Simulation summary

PBE predicts that cubic zirconium monocarbide (+3.38% shear strain between [110] and [001]) has a DOS near E_F (about ±0.2 eV) of 0.154 states/eV per atom, an average Fermi velocity of 5.336 10⁵ m/s, a direction-averaged ω_p of 3.209 eV, a (ρλ)_avg over directions of 30.66 10⁻¹⁶ Ω m², a strain energy of 7.187 meV atom⁻¹ and a shearing stress of 5.214 GPa.
r2SCAN predicts that tetragonal lanthanum aluminum germanide in I4_1md (at 1.5 GPa) (remark: doubtful) has a DOS near E_F (about ±0.2 eV) of 0.171 states/eV per atom.
PBE gives Cu3Al in Pm-3n (on the lattice of Mo3Al) (remark: doubtful) a DOS near E_F (about ±0.2 eV) of 0.294 states/eV per atom.
PBEsol gives antiperovskite InNi3N a DOS near E_F (about ±0.2 eV) of 0.396 states/eV per atom, an isotropic shear modulus μ (Hill approximation) of 73.69 GPa, a VRH Young's modulus of 198.0 GPa, a C11 of 332.3 GPa, a C12 of 149.4 GPa and a C44 of 63.76 GPa.